Calculated properties

Compound	Space group	System	Theory	Remark	Result
Rh(acac)(cod) adsorbed on Rh(211)	-	acac: acetylacetonate, cod: 1,5-cyclooctadiene	optB88-vdW//rev-vdW-DF2	the same calculation in rev-vdW-DF2 missed its lab check	adsorption energy ΔE_ads (exothermic negative) -3.45 eV
alpha-cristobalite SiO₂ (101) surface carrying 4.9 × 10¹⁴ single silanols/cm²	-	band of the bend of CH bonded to two C and O (mixed with the umbrella of CH3 bonded to C; 2 modes per cell) at the reacting site after the step O-SiMe3* + AlMe2(OiPr) → O-AlMe(OiPr)* + SiMe4 (earlier: SiMe3(NMe2) binds at O-H and loses NMe2 as HNMe2), 1.6 nm² cell	r²SCAN+rVV10	such values missed their lab check in r2SCAN+rVV10; the product may have lower forms	harmonic frequency ω of the band's lowest-frequency mode 1350 cm⁻¹; upper end of the band's harmonic frequency range 1378 cm⁻¹; harmonic wavenumber ν̃ probed by a surface-normal electric field 1369 cm⁻¹; harmonic wavenumber for an electric field parallel to the surface 1374 cm⁻¹
zinc-blende GaAs	F-43m	Ga on As's site next to Zn on Ga's site, in its lowest form at each charge	r2SCAN	-	charge-state transition level (0/-) referenced to the VBM 0.19 eV; ∂(ε(0/-1) − E_VBM)/∂P -1 meV/GPa; pressure coefficient of the depth of the (0/-1) charge transition level below the conduction band edge 112 meV/GPa
vitreous TiO₂	-	reaction Ti-O + HCl → Ti-Cl + H-O of one molecule with one Ti-O bond, lowest found in a search over such bonds	r²SCAN on r²SCAN+rVV10 geometries	the same calculation in r2SCAN+rVV10 missed its lab check on reaction energies; a learned potential made the glass; the search is unsure in glasses with a metal; the attacked bond doesn't fully break	Δ_rE relative to the infinitely separated molecule and glass, negative if exoergic -0.19 eV
cubic aluminum antimonide	#216	in tension along [110], other stresses relaxed	r2SCAN	-	ε_trans along [001] at ε_axial = +15% -7.7 %; ε_trans along [001] at ε_axial = +17.5% -9.2 %; ε_trans along [001] at ε_axial = +20% -10.7 %; ε_trans along [001] at ε_axial = +22.5% -12.8 %; ε_trans along [001] at ε_axial = +25% -15.3 %; ε_trans along [001] at ε_axial = +27.5% -18.1 %
cubic yttrium oxide	-	point defect Ti_Y, in its lowest form at each charge	DD-r²SCAN	not checked against measurements	V_rel (q = -1, E_F = VBM) -3.1 Å^3; relaxation volume in charge state -1 with the Fermi level at the conduction band minimum -7.8 Å^3
Zn2SnO4 (P4122) with Al on 12.5% of the Zn sites (3.1×10²¹ cm⁻³)	-	periodic array of neutral dopants, site beside 6 O, at the undoped r2SCAN lattice, no spin-orbit coupling	HSE06 on r²SCAN geometries	this method missed its lab check	calculated band gap change of the undoped host at the same electron concentration in a jellium background -0.291 eV; optical band gap widening (undoped host, same electron concentration, jellium background) 1.766 eV; optical effective mass for the same electron doping modelled by a uniform neutralising background instead of dopants 0.539 mₑ; bare plasma frequency ω_p of the dopant-free host with equally many electrons in jellium 2.81 eV
6-cation-layer (100) free-standing slab of AlN in the body-centred tetragonal (P42/mnm) phase	-	indexed on a 5.3 × 5.3 × 3.1 Å cell, 2×1 cell, with 2 H2O taken up on each face per 33 Å² cell	r²SCAN+rVV10	not checked against measurements	energy above the bulk hexagonal wurtzite phase (P63mc) plus free H₂O at 0 K -83.7 meV per cation; ΔE_parent−wz with bulk wurtzite (P63mc) as reference 71.5 meV per cation
one O2 molecule on free-standing monolayer 1H-MoS2 with one Mo vacancy	-	-	r²SCAN+rVV10	r2SCAN+rVV10 missed its lab check on the few such cases measured; the molecule can also react with the sheet	energy of the physisorbed state relative to the separated adsorbate and surface -0.109 eV
CH₃CH₂OH* → CH₃CHOH* + H* on Ir(111) with 2.5 nm⁻² of preadsorbed N,N'-dimethylacetamidinate	-	1.61 nm² cell, Me-amd: N,N'-dimethylacetamidinate	harmonic transition-state theory on r²SCAN+rVV10//rev-vdW-DF2	the same calculation in rev-vdW-DF2 missed its lab check on clean surfaces' barriers; any barrier to entering the layer is left out	log10 of the probability of reaction per impinging gas molecule at 300 °C, provided the layer does not block it -2.0
free-standing (010) slab of polar orthorhombic (Pca21) Hf₀.₅Zr₀.₅O₂ with 2 cation layers	-	polar axis c, Hf and Zr in alternate planes, in-plane lattice relaxed, with areas as cut, bare	r²SCAN+rVV10	this method missed its lab check; the film left that phase as it relaxed, and what it became depends on the search	expansion (+) or contraction (−) of the 1–2 cation layer spacing relative to bulk (numbering starts at the outermost layer, both faces averaged) 2.5 %
sellaite (magnesium fluoride)	-	point defect Au_Mg	DD-RSH-CAM	this method missed its lab check on levels	ZPL position for electron capture by a center of charge +1 8.40 eV; lattice reorganization energy λ (e⁻ capture, initial q = +1) 2.33 eV; mean phonon energy E_ph for capture of an electron by the +1 charge state 67 meV; lower limit of the Huang-Rhys parameter for electron capture at q = +1 34.6; classical barrier for electron capture by multiphonon emission at a center of charge +1 3.94 eV; peak photon energy emitted if electron capture by the +1 charge state is radiative 6.06 eV